DFT results

Y₅Si₃ on an InGaAs₂(001) substrate was studied in r²SCAN with HSE06 band edges (remark: this method failed its lab check), where its ΦBn equals -0.23 eV and its ΦBp equals 0.75 eV.
P-1 Te3SeO8(001) on C2/c Y2SiO5(20-1) was studied in r²SCAN+rVV10 with HSE06 band edges, where its band offset VBM(Te₃SeO₈) − VBM(Y₂SiO₅) equals 0.44 eV and its band offset CBM(Te₃SeO₈) − CBM(Y₂SiO₅) equals -2.20 eV.
CuPd(110) on SnO2(110) (rutile structure) was studied in r²SCAN+rVV10 with HSE06 band edges, where its ΦBn equals 0.11 eV.
Within r²SCAN+rVV10 with HSE06 band edges, the tetragonal GeO₂(100)/orthorhombic InS(010) heterojunction is found to have a band offset VBM(GeO₂) − VBM(InS) of -2.07 eV and a band offset CBM(GeO₂) − CBM(InS) of -0.21 eV.